DFT results

Formula, System, Method, Remark, XPS chemical shift ΔEb of the Ga 2p level relative to its mean in the defect-free film [eV]
InGaZnO4 in the amorphous state, "Ga atom (neighbours O at 1.82, 1.83 and 1.84 Å; H at 1.60 Å; nearest metal Ga at 2.84 Å; 1.6 Å from the defect) at an O vacancy holding one H (charge -1; as H on metal; the missing O was bonded to 1 Ga and 2 Zn; nearest metals Zn at 1.9 Å, Ga at 2.0 Å, Zn at 2.1 Å, Ga at 2.6 Å and Zn at 2.9 Å)", LAK ΔSCF on r2SCAN geometries, "not checked against measurements; a learned potential made the glass; metals trap two of the electrons, and in HSE06 such forms are almost never as stable as charge +1; includes a lasting rearrangement of the glass; without the cell's charged background, about 0.2 eV higher per unit of positive charge", -0.10